Computed values

- ruthenium gold fluoride (RuAuF6) (space group R-3m): DFT-r2SCAN formation energy from the elements -1.57 eV/atom
- C20H8N2S4 (space group P2_1), under an applied pressure of 1.5 GPa: rev-vdW-DF2 (remark: doubtful) average electron effective mass 8.03 m_0
- manganese silver tin selenide (Mn2AgSnSe4) (space group I-42m): DFT-HSE06 (remark: doubtful: the cells may be in different spin or electronic states, so their differences needn't come from the stated change) magnetic moment 0.12 Bohr magnetons per atom
- Pd-Ni-Cu-Ag compound Pd2Ni12CuAg (space group Cmmm): SevenNet-0 (machine-learned potential) Voigt–Reuss–Hill shear modulus 51.41 GPa, E_VRH 141.0 GPa, VRH Poisson's ratio 0.371, longitudinal wave speed cL in a polycrystal 5.153 km s⁻¹, transverse wave speed cT in a polycrystalline solid 2.332 km s⁻¹, Debye characteristic temperature from elastic data 342.4 K